Computed values

Compound	Symmetry	Case	Theory	Remark	Result
Zn(NO3)2·2H2O	P21/c	-	r2SCAN+rVV10	-	area-normalized exfoliation energy 32.0 meV/Å²; exfoliation energy E_exf 53 meV per atom; exfoliation energy without layer relaxation 41.4 meV/Å²; ionisation energy I of the free-standing layer 7.60 eV
ScGe3	Cmcm	(131) surface, ending in 2 Ge over Ge	DFT-r2SCAN	-	displacement of surface germanium atoms away from the middle of the slab -0.03 Å
weberite-type NbLa3O7 (100) surface	Pnma	terminated by a half-occupied layer of O over LaNb, a half-occupied layer of O, La4O6 and 4 O, from the bulk band edges	DFT-HSE06	-	valence band maximum below the vacuum level 6.26 eV
Hf3SiO8	I-42m	Hf interstitial	r2SCAN with HSE06 band edges	further charges may be stable	FWHM at 300 K of the luminescence from hole capture by a centre of charge +2 0.54 eV
tetragonal tin(II) oxide	-	diffusion of the N_O-V_O complex, charge state +1	RPA+ on HSE06's orbitals	this method missed its lab check	migration energy within the (0 0 1) plane 1.12 eV
cuspidine-type Ga2Pr4O9	-	Ga vacancy, 4e Wyckoff site, (x, y, z) = (0.28, 0.69, 0.87)	DFT-HSE06	4f levels left out	donor level (0/+) above E_v 1.33 eV; donor level (0/+) below E_c 3.82 eV; transition level (3−/0) above E_v 2.37 eV; transition level (3−/0) below E_c 2.78 eV
Hf6ScN8 (111) surface	Fm-3m	terminated by a half-occupied layer of Hf over 4 N	DFT-r2SCAN	-	workfunction 3.48 eV
Ra2B5O9I	Pnn2	Ra-site K, 4c position, (x, y, z) = (0.22, 0.55, 0.15)	r2SCAN with HSE06 band edges	further charges may be stable	acceptor level (−/0) above E_v 1.40 eV; acceptor level (−/0) below E_c 3.95 eV
Y2CaS4	Pnma	S-site F, growth environment most conducive to this defect, lattice site 4c (0.03, 0.25, 0.88)	r2SCAN with HSE06 band edges	further charges may be stable	defect formation energy at mid-gap -0.10 eV
beta-Al2Ca3N4	-	Al vacancy, in the growth regime where the defect forms most readily	r2SCAN with HSE06 band edges	-	defect formation energy at mid-gap 2.60 eV
CdCuAgSiSe4	I-4	antisite Cd on the Ag sublattice, in the growth regime where the defect forms most readily	r2SCAN with HSE06 band edges	-	defect formation energy at mid-gap 0.29 eV
SnMg4Se6	Cc	Sn vacancy, in the growth regime where the defect forms most readily	r2SCAN+rVV10 with HSE06 band edges	further charges may be stable	formation energy in the +2 charge state with the Fermi level at the valence band maximum -0.97 eV; formation energy in the +1 charge state with the Fermi level at the valence band maximum -0.15 eV; formation energy in the 0 charge state with the Fermi level at the valence band maximum 0.61 eV; formation energy in the -1 charge state with the Fermi level at the valence band maximum 2.51 eV; formation energy in the -2 charge state with the Fermi level at the valence band maximum 4.34 eV; formation energy in the -3 charge state with the Fermi level at the valence band maximum 7.13 eV